With r²SCAN, we obtain for the (101) surface of tetragonal Nb₄NiP (niobium nickel phosphide) [P4/mcc] (3.8 Å film) a calculated E_g of 0.0 eV.
Calculations on Y substituting for Yb in YbPdCu4 [F-43m] (1 in 4) with r²SCAN (remark: doubtful) yield a substitution energy E_sub of -0.4 eV.
With HSE06, we obtain for SnGeC5Si [I-4] a cell volume per atom of 11 Å3/atom.
With PBEsol, we obtain for monoclinic ScBi₃O₆ (scandium bismuth oxide) [P2₁/c] (remark: without LO-TO splitting) a highest optical phonon frequency at Γ of 548 cm-1.
With N12, we obtain for a neutral indium vacancy (V(In)) (next to 2 As and 2 Sb) in monoclinic In₂B₂As₃Sb [Cm] (48-atom cell) a density of states N(E) averaged over approximately E_F ± 0.4 eV of 0.091 states/eV per atom.
Calculations on a neutral copper-on-cobalt antisite defect (Cu(Co)) in cubic Ta-Co-Cu compound TaCo₄Cu [F4̄3m] (24-atom cell, from the pure elements) with PET-OMat-S (machine-learned potential) yield a defect formation energy of 0.3 eV.
With MGGAC, we obtain for the (112̄0) surface of hexagonal SrCuAs (strontium copper arsenide) [P6₃/mmc] (8.4 Å film) an E_vac − E_VBM of 3.5 eV.
Calculations on nitrogen incorporated on the carbon sublattice (N(C)) in tetragonal TiSiC₂ [P4̄m2] (1 in 16) with LDA (remark: doubtful) yield a net spin magnetization integrated over the cell of 0.000 μB and a largest local spin magnetic moment μ_spin of 0.000 μB.
With r²SCAN, we obtain for the (100) surface of TiCrN [P4/nmm] (5.9 Å film) (remark: doubtful) a density of states N(E) averaged over approximately E_F ± 0.2 eV of 0.469 states/eV per atom, a DOS spin polarization near E_F of 35.57 % and a largest local spin magnetic moment μ_spin of 2.548 μB.
Calculations on a (110) slab of Rh-Ni-Cu-Ga compound RhNiCuGa (about 8 Å thick) with HSE06 (remark: doubtful) yield a workfunction of 4.9 eV.
With PBEsol, we obtain for trigonal RbHgBiBr₆ (rubidium mercury bismuth bromide) [P312] a cell volume per atom of 38 Å3/atom.
With HSE06, we obtain for a neutral Cu vacancy in Nb6NiCu [I4/mmm] (32-atom cell, from the pure elements) (remark: doubtful: it includes the strain energy of another functional's geometry) a defect formation energy of 1.6 eV.
Calculations on the (100) surface of orthorhombic Pd₂PtGe₂ (palladium platinum germanide) [Cmc2₁] (7.6 Å film) with HSEsol yield a workfunction of 4.9 eV.
Calculations on tellurium incorporated on the arsenic sublattice (Te(As)) in monoclinic Al₆N₃P₂As [Pm] (1 in 4) with r²SCAN yield a calculated HOMO-LUMO gap of 0.000 eV.
With PBEsol, we obtain for the (111) surface of cubic Sc₆Ga₂N (scandium gallium nitride) [Fm3̄m] (5.0 Å film) a density of states N(E) averaged over approximately E_F ± 0.2 eV of 1.315 states/eV per atom.
With HSE06, we obtain for the tetragonal Ni-Cu-Zn compound Ni₄Cu₃Zn(100) surface [I4/mmm] (4.0 Å film) (remark: doubtful: the cells may be in different spin or electronic states, so their differences needn't come from the stated change) a workfunction of 4.3 eV.